Q: What does r2SCAN give for gallium aluminum phosphide (Ga2AlP3) [I-4m2] (+2% biaxial strain in the (001) plane)?
A: The volume is 21 Å³ per atom.

Task: estimate the PBEsol result for LiScPtSn intermetallic [F-43m].
Answer: incompressibility 117 GPa

Q: What does rVV10+SOC give for zirconium vanadium niobium nitride (ZrV2NbN4) [P4/mmm] (remark: not the ground state)?
A: The magnetic moment per atom is 0.3 μ_B/atom.

Q: What does LDA give for Al4As5P3Sr6 [P1] (remark: doubtful: it includes the strain energy of another functional's geometry)?
A: The enthalpy of mixing ΔH_mix from the C2/c end members Sr3Al2P4 and Sr3Al2As4 is -1.256 meV/atom.

Q: What does r2SCAN give for rubidium gold iodide (Rb3AuI2) [I4/mmm]?
A: The calculated bandgap is 3.4 eV.

Task: estimate the PBEsol result for zirconium copper aluminum silicide (Zr3CuAl3Si2) [P-62m].
Answer: volume 16 Å³ per atom

Task: estimate the HSE06 result for BrCl2HRb4 [P2/m] (+1% uniaxial strain along [100]).
Answer: volume 37 Å³ per atom

Task: estimate the rVV10 result for ordered PtS1.5Te0.5 [P3m1] (-1.5% biaxial strain in the (0001) plane).
Answer: lowest optical phonon frequency at Γ (imaginary shown as negative) 32.53 cm^-1